clean TiN(100), reaction Ru(EtCp)(NC4H4) → C11H12NRu* + H* (by C-H scission, on the surface's metal atoms; Ru(EtCp)(NC4H4) = (ethylcyclopentadienyl)(pyrrolyl)ruthenium) at a full inhibitor layer of aniline (bound by aniline → C6H6N* + ½ H2; 4.5 per nm²), less one molecule per cell,, 1.78 nm² cell, gas at 10 Pa by transition-state theory on r2SCAN+rVV10 (remark: not checked against measurements; other bonds change too; with estimated vibrations) → log10 kr (reverse reaction, kr in s⁻¹) at 250 °C 10.2
aminated monoclinic HfO2(001), with 3.8 bridging NH2 and 3.8 bridging OH per nm², reaction MoF6 → MoF5* + F*, 1.06 nm² cell, gas at 10 Pa by transition-state theory on HSE06-D3(BJ)//r2SCAN+rVV10 (remark: r2SCAN+rVV10 missed its lab check on sticking probabilities; other bonds change too; the slab has a lower form) → log10 kr (reverse reaction, kr in s⁻¹) at 250 °C 0.9
clean tungsten (110) surface, reaction [C4H9S]* + SiH2I2 → I* + [C4H9S]SiH2I* at a full inhibitor layer of butanethiol (bound by BuSH → C4H9S* + ½ H2; 6.1 per nm²), less one molecule per cell,, 1.48 nm² cell, gas at 10 Pa by transition-state theory on optB88-vdW//r2SCAN+rVV10 (remark: not checked against measurements; a product has no bond to the surface, and might desorb; from a constrained structure, not a true saddle; other bonds change too; the reference layer relaxed to a lower form; the top may be a constrained point on the way into the layer; with estimated vibrations) → log10 kr (reverse reaction, kr in s⁻¹) at 400 °C -2.3
clean ruthenium (0001) surface, reaction Ir(MeCp)(chd) → C12H14Ir* + H* (by C-H scission; Ir(MeCp)(chd) = (1,3-cyclohexadiene)(methylcyclopentadienyl)iridium), 1.01 nm² cell, gas at 10 Pa by transition-state theory on optB88-vdW//r2SCAN+rVV10 (remark: r2SCAN+rVV10 missed its lab check on sticking probabilities; a higher saddle may lie on the way; crowded by its periodic images; with estimated vibrations) → log10 kr (reverse reaction, kr in s⁻¹) at 250 °C 1.4, lg of the reactive collision probability at the surface at 250 °C 0.0
bare (001) face of TiSi₂ in the C54 structure (Strukturbericht notation), reaction C5H4N* + H2O → pyridine + OH* at a full inhibitor layer of pyridine (bound by pyridine → C5H4N* + H*; 3.8 per nm²), 1.57 nm² cell, gas at 10 Pa by transition-state theory on rev-vdW-DF2//r2SCAN+rVV10 (remark: r2SCAN+rVV10 missed its lab check on layers' densities and losses; other bonds change too; the slab has a lower form) → log10 kr (reverse reaction, kr in s⁻¹) at 250 °C -5.5, Arrhenius activation energy of the gaseous product's desorption step, 250 °C 1.32 eV, lg(k_des/s⁻¹) for gaseous product desorption, T = 250 °C 4.3
amorphous Si3N4 with 4.3 NH2 and 4.3 NH per nm², carrying the product of N-H* + CoCp2 → N-Co(C5H5)* + CpH, reaction Co(C5H5)* + H2 → CoH(C5H5)* + H* (with that H on an atom that held the fragment), 1.16 nm² cell, gas at 10 Pa by transition-state theory on r2SCAN+rVV10 (remark: not checked against measurements; its edge-sharing tetrahedra may be unusually reactive; one patch of a glass that a learned potential made; the precursor's own reaction is doubtful; the reference surface relaxed to a lower form; the slab has a lower form) → log10 kr (reverse reaction, kr in s⁻¹) at 250 °C 4.7
clean copper (110) surface, reaction C4H9S* → C4H8 + SH* at a full inhibitor layer of butanethiol (bound by BuSH → C4H9S* + ½ H2; 5.6 per nm²), 1.08 nm² cell by transition-state theory on r2SCAN+rVV10 (remark: this method missed its lab check on layers' densities and losses; a surface atom is also pulled from its site; other bonds change too; with estimated vibrations) → log10 kr (reverse reaction, kr in s⁻¹) at 250 °C 7.9, Arrhenius activation energy of the gaseous product's desorption step, 250 °C 0.55 eV, log10 of the attempt frequency for desorption of the volatile product in s⁻¹ at 250 °C 17.1, lg(k_des/s⁻¹) for gaseous product desorption, T = 250 °C 11.8
amorphous SiO2 with 4.1 OH per nm², carrying the product of O-H* + Ru(cymene)(chd) → O-Ru(cymene)(chd·H)*, reaction Ru(cymene)(chd·H)* + H2 → RuH(cymene)(chd·H)* + H* (with that H on an atom that held the fragment), 1.45 nm² cell, gas at 10 Pa by transition-state theory on r2SCAN+rVV10 (remark: not checked against measurements; a lower path may exist; a product has no bond to the surface, and might desorb; one patch of a glass that a learned potential made; other bonds change too; the precursor's own reaction is doubtful; the slab has a lower form) → log10 kr (reverse reaction, kr in s⁻¹) at 250 °C -1.4
clean molybdenum (110) surface, reaction 2 SiC4H11O3* → Si2C4H13O6* + C4H9* at a full inhibitor layer of butyltrihydroxysilane (bound by Si(nBu)(OH)3 → SiC4H11O3* + ½ H2; 5.2 per nm²), 1.54 nm² cell by transition-state theory on r2SCAN+rVV10 (remark: this method missed its lab check on layers' densities and losses; from a constrained structure, not a true saddle; the products may lie far above their lowest places; with estimated vibrations) → log10 kr (reverse reaction, kr in s⁻¹) at 250 °C 6.7
amorphous Al₂O₃ film surface with an areal OH density of 7.2/nm², reaction O-H* + MoO2Cl2 → O-MoO2Cl* + HCl at a full inhibitor layer of pinacolborane (bound by HBpin + H* → BC6H12O2* + H2; 2.7 per nm²), less one molecule per cell,, 1.11 nm² cell, gas at 10 Pa by transition-state theory on optB88-vdW//r2SCAN+rVV10 (remark: not checked against measurements; one patch of a glass that a learned potential made; other bonds change too; the slab has a lower form; with estimated vibrations) → log10 kr (reverse reaction, kr in s⁻¹) at 400 °C 5.1, Arrhenius activation energy of the gaseous product's desorption step, 400 °C 0.77 eV, lg(k_des/s⁻¹) for gaseous product desorption, T = 400 °C 10.3
hydroxylated hexagonal La2O3(0001), with 10.0 OH per nm², reaction [C4H9S]* + MoCl5 → Cl* + [C4H9S]MoCl4 at a full inhibitor layer of butanethiol (bound by BuSH + OH* → C4H9S* + H2O; 5.8 per nm²), 1.20 nm² cell, gas at 10 Pa by transition-state theory on rev-vdW-DF2//r2SCAN+rVV10 (remark: not checked against measurements; a higher saddle may lie on the way; an unconfirmed saddle; other bonds change too; the slab has a lower form; the surface has many forms, and lower ones may exist; with estimated vibrations) → log10 kr (reverse reaction, kr in s⁻¹) at 400 °C -20.3
amorphous MoO3 with 4.1 OH per nm² (a model of molybdenum's native oxide), carrying the product of O-H* + Mo(NMe2)4 → O-Mo(NMe2)3* + HNMe2, reaction Mo(NMe2)3* + H2 → MoH(NMe2)2* + HNMe2, 1.46 nm² cell, gas at 10 Pa by transition-state theory on r2SCAN+rVV10 (remark: not checked against measurements; a spin crossing wasn't calculated; its electronic state is in doubt; one patch of a glass that a learned potential made; the precursor's own reaction is doubtful) → log10 kr (reverse reaction, kr in s⁻¹) at 250 °C 4.7, lg of the reactive collision probability at the surface at 250 °C -12.7